Computed values

Hg3Zn4Te7 in R3m, R3m order with 14% unlike pairs by PET-OMat-S (machine-learned potential) -> average volume per atom 33 Å³ per atom
Fe<sub>3</sub>Sn<sub>4</sub> in C2/m, at 3 GPa by PBEsol -> net magnetic moment μ 0.0 μB/atom
NbMnNi<sub>2</sub> in I4/mmm by AM05 -> average DOS within approximately ±0.2 eV of the Fermi level 0.736 states/eV per atom, mean magnitude of the group velocity on the Fermi surface 3.367 10⁵ m/s, DOS spin polarization near E<sub>F</sub> -28.76 %, highest spin magnetic moment among all atomic sites 2.068 Bohr magnetons
Li<sub>9</sub>BiSb<sub>2</sub> in Immm, -1.5% biaxial strain in the (001) plane by HSE06 -> theoretical lowest direct band-gap energy E<sub>dir</sub> 1.131 eV, directional harmonic mean hole mass ⟨1/m<sub>h</sub>*⟩⁻¹ 0.254 m₀, E<sub>strained</sub> − E<sub>unstrained</sub> 2.363 meV per atom, mean in-plane normal stress in the tension-positive convention -1.477 GPa